Computed values

[vdW-DF2] In₈Te₂Se₃S₃, neutral Te vacancy defect (Vac_Te) (site 2 of 2) in a sheet, 32 atoms per supercell (remark: doubtful): ionization potential = 5.7 eV